crystal & space group & method & remark & result \\
\hline
cubic MoAl$_{12}$ & Im$\bar{3}$ & optB88-vdW//rev-vdW-DF2 & not checked against measurements & Gibbs energy of formation, harmonic approximation, 200 °C -0.128 eV/atom; Gibbs energy of formation, harmonic approximation, 300 °C -0.125 eV/atom; Gibbs energy of formation, harmonic approximation, 400 °C -0.123 eV/atom \\
monoclinic palladium(II) bromide & C2/c & r2SCAN+rVV10//rev-vdW-DF2 & not checked against measurements; counts from a falsely ferromagnetic state of an element; has imaginary modes & Gibbs free energy of formation at 200 °C from solid Pd and Br$_2$ gas at 1 bar (harmonic approximation) -0.325 eV/atom; Gibbs free energy of formation at 300 °C from solid Pd and Br$_2$ gas at 1 bar (harmonic approximation) -0.274 eV/atom; Gibbs free energy of formation at 400 °C from solid Pd and Br$_2$ gas at 1 bar (harmonic approximation) -0.224 eV/atom \\
Ni3B & Pnma & optB88-vdW//rev-vdW-DF2 & not checked against measurements & Gibbs energy of formation, harmonic approximation, 200 °C -0.250 eV/atom; Gibbs energy of formation, harmonic approximation, 300 °C -0.252 eV/atom; Gibbs energy of formation, harmonic approximation, 400 °C -0.254 eV/atom \\
monoclinic molybdenum tetraphosphide & C2/c & rev-vdW-DF2 & not checked against measurements & free energy of formation from the elements (solid Mo + black phosphorus) at 200 °C, harmonic approximation -0.334 eV/atom; free energy of formation from the elements (solid Mo + black phosphorus) at 300 °C, harmonic approximation -0.328 eV/atom; free energy of formation from the elements (solid Mo + black phosphorus) at 400 °C, harmonic approximation -0.322 eV/atom \\
cubic Cu$_9$Al$_4$ & P$\bar{4}$3m & r2SCAN+rVV10//rev-vdW-DF2 & not checked against measurements & Gibbs energy of formation, harmonic approximation, 200 °C -0.231 eV/atom; Gibbs energy of formation, harmonic approximation, 300 °C -0.232 eV/atom; Gibbs energy of formation, harmonic approximation, 400 °C -0.232 eV/atom \\
tetragonal Hf$_3$Si$_2$ & P4/mbm & RPBE//rev-vdW-DF2 & not checked against measurements & Gibbs energy of formation, harmonic approximation, 200 °C -0.756 eV/atom; Gibbs energy of formation, harmonic approximation, 300 °C -0.752 eV/atom; Gibbs energy of formation, harmonic approximation, 400 °C -0.748 eV/atom \\
cubic ZrZn$_{22}$ & Fd$\bar{3}$m & rev-vdW-DF2 & not checked against measurements & Gibbs energy of formation, harmonic approximation, 200 °C -0.062 eV/atom; Gibbs energy of formation, harmonic approximation, 300 °C -0.062 eV/atom; Gibbs energy of formation, harmonic approximation, 400 °C -0.061 eV/atom \\
orthorhombic Rh$_5$Si$_3$ & Pbam & optB88-vdW//rev-vdW-DF2 & not checked against measurements & Gibbs energy of formation, harmonic approximation, 200 °C -0.671 eV/atom; Gibbs energy of formation, harmonic approximation, 300 °C -0.674 eV/atom; Gibbs energy of formation, harmonic approximation, 400 °C -0.676 eV/atom \\
tetragonal Nb$_4$N$_5$ & I4/m & RPBE//rev-vdW-DF2 & not checked against measurements & Gibbs free energy of formation at 200 °C from solid Nb and N$_2$ gas at 1 bar (harmonic approximation) -0.618 eV/atom; Gibbs free energy of formation at 300 °C from solid Nb and N$_2$ gas at 1 bar (harmonic approximation) -0.566 eV/atom; Gibbs free energy of formation at 400 °C from solid Nb and N$_2$ gas at 1 bar (harmonic approximation) -0.515 eV/atom \\
Pt2Si3 & P63/mmc & RPBE//rev-vdW-DF2 & not checked against measurements; has imaginary modes & Gibbs energy of formation, harmonic approximation, 200 °C -0.518 eV/atom; Gibbs energy of formation, harmonic approximation, 300 °C -0.522 eV/atom; Gibbs energy of formation, harmonic approximation, 400 °C -0.526 eV/atom \\
orthorhombic V$_4$P$_3$ & Cmcm & r2SCAN+rVV10//rev-vdW-DF2 & not checked against measurements & free energy of formation from the elements (solid V + black phosphorus) at 200 °C, harmonic approximation -0.914 eV/atom; free energy of formation from the elements (solid V + black phosphorus) at 300 °C, harmonic approximation -0.906 eV/atom; free energy of formation from the elements (solid V + black phosphorus) at 400 °C, harmonic approximation -0.898 eV/atom \\
orthorhombic Pd$_5$Al$_3$ & Pbam & r2SCAN+rVV10//rev-vdW-DF2 & not checked against measurements; counts from a falsely ferromagnetic state of an element & Gibbs energy of formation, harmonic approximation, 200 °C -0.847 eV/atom; Gibbs energy of formation, harmonic approximation, 300 °C -0.847 eV/atom; Gibbs energy of formation, harmonic approximation, 400 °C -0.846 eV/atom \\
monoclinic niobium pentachloride & C2/m & r2SCAN+rVV10//rev-vdW-DF2 & not checked against measurements; has imaginary modes & Gibbs free energy of formation at 200 °C from solid Nb and Cl$_2$ gas at 1 bar (harmonic approximation) -1.253 eV/atom; Gibbs free energy of formation at 300 °C from solid Nb and Cl$_2$ gas at 1 bar (harmonic approximation) -1.191 eV/atom; Gibbs free energy of formation at 400 °C from solid Nb and Cl$_2$ gas at 1 bar (harmonic approximation) -1.129 eV/atom \\
rhombohedral scandium fluoride & R$\bar{3}$c & RPBE//rev-vdW-DF2 & not checked against measurements; has imaginary modes & Gibbs free energy of formation at 200 °C from solid Sc and F$_2$ gas at 1 bar (harmonic approximation) -3.565 eV/atom; Gibbs free energy of formation at 300 °C from solid Sc and F$_2$ gas at 1 bar (harmonic approximation) -3.506 eV/atom; Gibbs free energy of formation at 400 °C from solid Sc and F$_2$ gas at 1 bar (harmonic approximation) -3.449 eV/atom \\
monoclinic V$_7$Al$_{45}$ & C2/m & rev-vdW-DF2 & not checked against measurements & Gibbs energy of formation, harmonic approximation, 200 °C -0.137 eV/atom; Gibbs energy of formation, harmonic approximation, 300 °C -0.133 eV/atom; Gibbs energy of formation, harmonic approximation, 400 °C -0.129 eV/atom \\
monoclinic molybdenum oxytetrafluoride & P2$_1$/c & r2SCAN+rVV10//rev-vdW-DF2 & not checked against measurements; has imaginary modes & Gibbs free energy of formation at 200 °C in the harmonic approximation, from solid Mo, O$_2$ gas at 1 bar and F$_2$ gas at 1 bar -2.309 eV/atom; Gibbs free energy of formation at 300 °C in the harmonic approximation, from solid Mo, O$_2$ gas at 1 bar and F$_2$ gas at 1 bar -2.246 eV/atom; Gibbs free energy of formation at 400 °C in the harmonic approximation, from solid Mo, O$_2$ gas at 1 bar and F$_2$ gas at 1 bar -2.184 eV/atom \\
triclinic CuP$_{10}$ & P$\bar{1}$ & optB88-vdW//rev-vdW-DF2 & not checked against measurements & free energy of formation from the elements (solid Cu + black phosphorus) at 200 °C, harmonic approximation -0.053 eV/atom; free energy of formation from the elements (solid Cu + black phosphorus) at 300 °C, harmonic approximation -0.052 eV/atom; free energy of formation from the elements (solid Cu + black phosphorus) at 400 °C, harmonic approximation -0.051 eV/atom \\
orthorhombic Ta$_5$P$_3$ & Pnma & r2SCAN+rVV10//rev-vdW-DF2 & not checked against measurements & free energy of formation from the elements (solid Ta + black phosphorus) at 200 °C, harmonic approximation -0.832 eV/atom; free energy of formation from the elements (solid Ta + black phosphorus) at 300 °C, harmonic approximation -0.827 eV/atom; free energy of formation from the elements (solid Ta + black phosphorus) at 400 °C, harmonic approximation -0.822 eV/atom \\
cubic HfZn$_{22}$ & Fd$\bar{3}$m & rev-vdW-DF2 & not checked against measurements & Gibbs energy of formation, harmonic approximation, 200 °C -0.041 eV/atom; Gibbs energy of formation, harmonic approximation, 300 °C -0.041 eV/atom; Gibbs energy of formation, harmonic approximation, 400 °C -0.041 eV/atom \\
delta-Pd$_2$Al$_3$ & - & rev-vdW-DF2 & not checked against measurements; counts from a falsely ferromagnetic state of an element & Gibbs energy of formation, harmonic approximation, 200 °C -0.760 eV/atom; Gibbs energy of formation, harmonic approximation, 300 °C -0.758 eV/atom; Gibbs energy of formation, harmonic approximation, 400 °C -0.755 eV/atom \\
orthorhombic tungsten diiodide & Cmce & RPBE//rev-vdW-DF2 & not checked against measurements & Gibbs free energy of formation at 200 °C from solid W and I2 gas at 1 bar (harmonic approximation) 0.083 eV/atom; Gibbs free energy of formation at 300 °C from solid W and I2 gas at 1 bar (harmonic approximation) 0.137 eV/atom; Gibbs free energy of formation at 400 °C from solid W and I2 gas at 1 bar (harmonic approximation) 0.190 eV/atom \\
hexagonal Hf$_5$Si$_3$ & P6$_3$/mcm & r2SCAN+rVV10//rev-vdW-DF2 & not checked against measurements & Gibbs energy of formation, harmonic approximation, 200 °C -0.792 eV/atom; Gibbs energy of formation, harmonic approximation, 300 °C -0.789 eV/atom; Gibbs energy of formation, harmonic approximation, 400 °C -0.786 eV/atom \\
ε-zirconium dihydride & I4/mmm & optB88-vdW//rev-vdW-DF2 & not checked against measurements & Gibbs free energy of formation at 200 °C from solid Zr and H$_2$ gas at 1 bar (harmonic approximation) -0.353 eV/atom; Gibbs free energy of formation at 300 °C from solid Zr and H$_2$ gas at 1 bar (harmonic approximation) -0.303 eV/atom; Gibbs free energy of formation at 400 °C from solid Zr and H$_2$ gas at 1 bar (harmonic approximation) -0.252 eV/atom \\
orthorhombic tungsten dioxide & - & r2SCAN+rVV10//rev-vdW-DF2 & not checked against measurements & Gibbs free energy of formation at 200 °C from solid W and O$_2$ gas at 1 bar (harmonic approximation) -1.827 eV/atom; Gibbs free energy of formation at 300 °C from solid W and O$_2$ gas at 1 bar (harmonic approximation) -1.763 eV/atom; Gibbs free energy of formation at 400 °C from solid W and O$_2$ gas at 1 bar (harmonic approximation) -1.700 eV/atom \\
hexagonal tantalum diboride & - & optB88-vdW//rev-vdW-DF2 & not checked against measurements & Gibbs energy of formation, harmonic approximation, 200 °C -0.602 eV/atom; Gibbs energy of formation, harmonic approximation, 300 °C -0.601 eV/atom; Gibbs energy of formation, harmonic approximation, 400 °C -0.601 eV/atom \\
fluorite-type vanadium dihydride & - & RPBE//rev-vdW-DF2 & not checked against measurements & Gibbs free energy of formation at 200 °C from solid V and H$_2$ gas at 1 bar (harmonic approximation) 0.151 eV/atom; Gibbs free energy of formation at 300 °C from solid V and H$_2$ gas at 1 bar (harmonic approximation) 0.201 eV/atom; Gibbs free energy of formation at 400 °C from solid V and H$_2$ gas at 1 bar (harmonic approximation) 0.252 eV/atom \\
RhZn & Pm-3m & r2SCAN+rVV10//rev-vdW-DF2 & not checked against measurements & Gibbs energy of formation, harmonic approximation, 200 °C -0.415 eV/atom; Gibbs energy of formation, harmonic approximation, 300 °C -0.411 eV/atom; Gibbs energy of formation, harmonic approximation, 400 °C -0.407 eV/atom \\
orthorhombic Cu$_4$O$_3$ & Fddd & rev-vdW-DF2 & not checked against measurements; open d shells are described poorly without a U & Gibbs free energy of formation at 200 °C from solid Cu and O$_2$ gas at 1 bar (harmonic approximation) -0.396 eV/atom; Gibbs free energy of formation at 300 °C from solid Cu and O$_2$ gas at 1 bar (harmonic approximation) -0.360 eV/atom; Gibbs free energy of formation at 400 °C from solid Cu and O$_2$ gas at 1 bar (harmonic approximation) -0.323 eV/atom \\
orthorhombic WOI$_3$ & Pnnm & r2SCAN+rVV10//rev-vdW-DF2 & not checked against measurements; open d shells are described poorly without a U & Gibbs free energy of formation at 200 °C in the harmonic approximation, from solid W, O$_2$ gas at 1 bar and I2 gas at 1 bar -0.677 eV/atom; Gibbs free energy of formation at 300 °C in the harmonic approximation, from solid W, O$_2$ gas at 1 bar and I2 gas at 1 bar -0.612 eV/atom; Gibbs free energy of formation at 400 °C in the harmonic approximation, from solid W, O$_2$ gas at 1 bar and I2 gas at 1 bar -0.548 eV/atom \\
orthorhombic Mo$_4$P$_3$ & Pnma & optB88-vdW//rev-vdW-DF2 & not checked against measurements & free energy of formation from the elements (solid Mo + black phosphorus) at 200 °C, harmonic approximation -0.510 eV/atom; free energy of formation from the elements (solid Mo + black phosphorus) at 300 °C, harmonic approximation -0.508 eV/atom; free energy of formation from the elements (solid Mo + black phosphorus) at 400 °C, harmonic approximation -0.505 eV/atom \\
Ta2B & I4/mcm & rev-vdW-DF2 & not checked against measurements; has imaginary modes & Gibbs energy of formation, harmonic approximation, 200 °C -0.526 eV/atom; Gibbs energy of formation, harmonic approximation, 300 °C -0.523 eV/atom; Gibbs energy of formation, harmonic approximation, 400 °C -0.521 eV/atom \\
hexagonal Ru$_2$B$_3$ & P6$_3$/mmc & optB88-vdW//rev-vdW-DF2 & not checked against measurements & Gibbs energy of formation, harmonic approximation, 200 °C -0.299 eV/atom; Gibbs energy of formation, harmonic approximation, 300 °C -0.299 eV/atom; Gibbs energy of formation, harmonic approximation, 400 °C -0.299 eV/atom \\